Simulation summary

At the r2SCAN level, the 16 O atoms (those within 4 Å of the defect) at an O vacancy holding one H (charge -1; as H on metal; the missing O was bonded to 2 Ga and 1 Zn; nearest metals Zn at 1.4 Å, Ga at 1.4 Å, Ga at 2.0 Å, Zn at 3.4 Å and Zn at 3.7 Å) in InGaZnO4 (amorphous, quench rate = 3 K/ps) (remark: not checked against measurements; a learned potential made the glass; it may ionize in a larger cell; metals trap two of the electrons, and in HSE06 such forms are almost never as stable as charge +1; without the cell's charged background, about 0.2 eV higher per unit of positive charge) shows a mean initial-state O 1s binding-energy shift (relative to the same atoms without the defect) of -0.11 eV.